Calculated properties

At the r²SCAN+rVV10 level, BeMgS₂ (Pmn2₁, #31) shows a crystallographic density D_x of 2.54 g/cm3, a ΔE vs. competing phases of 33 meV per atom and a cohesive energy E_c of 4.40 eV atom⁻¹.

According to r²SCAN+rVV10, P2O2Te (P1) has a crystallographic density D_x of 3.79 g/cm3, a ΔE vs. competing phases of 63 meV per atom and a cohesive energy E_c of 4.21 eV atom⁻¹.

At the r²SCAN+U+rVV10 level, NbFeO₂F₄ (P2₁, #4) shows a crystallographic density D_x of 3.96 g/cm3 and a ΔE vs. competing phases of 11 meV per atom.

According to r2SCAN, K4Sr4TiNb4Tc3O24 (P-43m) has a crystallographic density D_x of 5.31 g/cm3 and a cohesive energy E_c of 5.93 eV atom⁻¹.

According to r2SCAN, Cu₂Ti₄Ba (P4₂/mnm, #136) has a crystallographic density D_x of 5.34 g/cm3, a ΔE vs. competing phases of 288 meV per atom, a cohesive energy E_c of 3.89 eV atom⁻¹ and a total density of states (TDOS) at E_F of 0.42 per eV per atom.

At the r2SCAN level, Al₃LuO₆ (P6₃/m, #176) shows a crystallographic density D_x of 6.07 g/cm3, a ΔE vs. competing phases of 124 meV per atom and a cohesive energy E_c of 6.56 eV atom⁻¹.

At the r²SCAN+rVV10 level, Al2GeSb2 (P63/mmc) shows a crystallographic density D_x of 4.70 g/cm3, a ΔE vs. competing phases of 344 meV per atom, a cohesive energy E_c of 3.27 eV atom⁻¹ and a total density of states (TDOS) at E_F of 0.13 per eV per atom.

At the r²SCAN+rVV10 level, Mn2InTiTe5 (Pm) shows a crystallographic density D_x of 5.60 g/cm3, a ΔE vs. competing phases of 69 meV per atom, a cohesive energy E_c of 3.56 eV atom⁻¹ and a total density of states (TDOS) at E_F of 0.11 per eV per atom.